crystal	space group	theory	EFG tensor eigenvalue V$_{zz}$ for Zn [×10²¹ V/m²]	EFG asymmetry parameter η at the Zn site	magnitude of C$_{Q}$(Zn) [MHz]	highest Zn NQR frequency [MHz]	EFG asymmetry parameter η at the Ga site
GaZnY$_{3}$	No. 63	r²SCAN	-0.69	0.01	2.04	0.612	0.01